Calculated properties

bare TiN(100) versus amorphous SiO2 with 4.1 OH per nm², initial uptake of MoCl5 after the inhibitor (tert-butyl)(dimethylamino)dimethylsilane (100 Pa; a full layer wherever it stays), precursor at 10 Pa | transition-state theory on r2SCAN+rVV10 (no better than guessing on published processes) (remark: this method missed its lab check on sticking probabilities; first steps on ideal surfaces, not a film's selectivity; one patch of a glass that a learned potential made; the slab has a lower form; this approach missed its lab check on selectivity) | decimal log of the ratio of uptake rates on TiN(100) and on SiO2 at 250 °C: 11.6